Calculated properties

Cu₂GaAlS₄ (#82); r2SCAN, of the electrons alone; refractive index: 2.580; birefringence: 0.013